compound  system  functional  remark  segregation energy from a substitutional site in bulk HfO2 (negative if bound) [eV]
monoclinic HfO2 (-111) twin boundary, Y on Hf site  substituting on the most compressed Hf site, charge -1, one solute atom per 1.32 nm²  r²SCAN  not checked against measurements; no finite-size charge correction; the two grains differ in potential  0.25